DFT results

r2SCAN meta-GGA predicts that Ru at the Σ13 (510)[001] symmetric tilt grain boundary in bcc Mo (substituting for Mo 1.6 Å from the boundary plane, one solute atom per 0.76 nm²) (remark: this method missed its lab check) has a segregation energy from a substitutional site in bulk Mo (negative if bound) of -0.20 eV.